Calculated properties

With PBEsol (partly with r2SCAN force constants) + T-matrix and Boltzmann transport, we obtain for I_C in 3C-silicon carbide (charge +1, no free-carrier scattering, 1e20 defects/cm³) (remark: the same calculation in r2SCAN missed its lab check on dopants that give free carriers; the defect's scattering is probably a little low; may not be converged in the phonon mesh; from a small supercell, whose images affect the defect strongly) a lattice thermal conductivity at 300 K (with only the defect's force-constant change) of 242 W/(m K).